First-principles data

| crystal | symmetry | system | functional | remark | E_form [eV] |
|---|---|---|---|---|---|
| Cd2SSe | P-4m2 | neutral S-on-Se antisite, 32-atom cell, from the pure elements | r2SCAN+rVV10 | - | -0.2 |
| Bi2O2Se | I4/mmm | neutral Se vacancy, 25-atom cell, from the pure elements | GGA-PBE | - | 2.5 |
| SnSiC2 | No. 156 | neutral tin-on-silicon antisite (SnSi) (site 1 of 2), 32-atom cell, from the pure elements | MACE-MPA-0+D3(BJ) (machine-learned potential) | - | 1.5 |
| GaAl5N6 | P3m1 | neutral O interstitial, 48-atom cell, from the pure elements | DFT-LDA | doubtful: it includes the strain energy of another functional's geometry | 0.5 |
| MoWTi2Si4 | No. 25 | neutral missing silicon atom (VSi) (next to 1 Mo, 6 Si, 4 Ti and 1 W), 32-atom cell, from the pure elements | PET-MAD-S 1.6 (machine-learned potential) | - | 1.9 |
| Cd2SeTe | No. 115 | neutral missing cadmium atom (VCd), 32-atom cell, from the pure elements | SevenNet-l3i5+D3(BJ) (machine-learned potential) | - | 1.6 |
| phenacite-type germanium nitride | - | neutral missing nitrogen atom (VN) (site 1 of 2), 28-atom cell, Ge-rich | GGA-PBE | doubtful: it includes the strain energy of another functional's geometry | 2.4 |
| B2NP | No. 160 | neutral missing boron atom (VB) (next to 1 N), 28-atom cell, from the pure elements | GGA-PBE | - | 1.0 |